Simulation summary

compound & space group & system & functional & remark & result & observed \\
\hline
tetragonal Pb3La6O2 & I4/mmm, No. 139 & - & WC & - & theoretical band gap 0.00 eV & - \\
TiPtGe & P-6m2 & - & r2SCAN+rVV10 & - & formation energy -0.82 eV per atom & - \\
tetragonal Ba4PTe2I & I4/mmm, No. 139 & - & LDA & - & theoretical smallest direct gap 1.024 eV & - \\
tetragonal PbZr2HfO8 & I-42m, No. 121 & at p = 7.5 GPa & mTASK & - & theoretical smallest direct gap 3.351 eV & - \\
27R-silicon carbide & R3m, No. 160 & biaxial ε∥ = -0.8%, (0001) plane & HSE06 & - & theoretical smallest direct gap 4.210 eV & unstrained SiC (3C, F-43m): smallest direct gap 6.0 eV (298 K) \\
orthorhombic Co3FeB2 & Fmm2, No. 42 & - & PBEsol & - & formation energy -0.32 eV per atom & - \\
cubic FeCrNb2 & Fm-3m, No. 225 & - & HSE06 & - & formation energy 0.39 eV per atom & - \\
trigonal SnCdSeO6 & P312, No. 149 & - & MACE-MPA-0 (machine-learned potential) & - & lowest optical phonon at the zone centre (negative if imaginary) 102.0 cm⁻¹ & - \\
ZrWFe2 & P4/mmm & - & PBEsol & - & longitudinal speed of sound in a polycrystal 5.029 km/s; transverse speed of sound in a polycrystal 2.230 km/s; elastic Debye temperature 308.9 K & - \\
monoclinic Au2MgCa & C2/m, No. 12 & - & SG4 & - & volume 21.2 Å³ per atom & - \\
tetragonal HfLaNaO4 & P4/nmm, No. 129 & at the lattice parameters of NaLaTiO4 & PBEsol & without LO-TO splitting & highest zone-center phonon 870 cm⁻¹ & - \\
Ti4N & Pm-3m & - & PET-OMat-S (machine-learned potential) & without LO-TO splitting & highest zone-center phonon 595 cm⁻¹ & - \\
cubic IrMoTa2 & Fm-3m, No. 225 & - & GW (G0W0 from PBEsol) & - & density of states within about 0.2 eV of the Fermi level 0.657 states/eV per atom; mean Fermi velocity 4.218 10⁵ m/s & - \\
rhombohedral Sn4CdS5 & R-3m, No. 166 & - & PBEsol & - & volume 22.9 Å³ per atom & - \\
tetragonal LiNaSe & P4/nmm, No. 129 & - & LDA & - & elastic constant C33 62.20 GPa; elastic constant C44 22.06 GPa; Poisson's ratio (Hill average) 0.240; longitudinal speed of sound in a polycrystal 4.519 km/s; transverse speed of sound in a polycrystal 2.644 km/s; elastic Debye temperature 328.5 K & - \\
rhombohedral Al5P2AsSb2 & R3m, No. 160 & biaxial ε∥ = -1%, (0001) plane & HSE06 & - & volume 23.9 Å³ per atom & - \\